1. BaSr3Ga4Si4 (P-6m2): LDA (remark: doubtful: it includes the strain energy of another functional's geometry) formation energy from the elements -0.56 eV/atom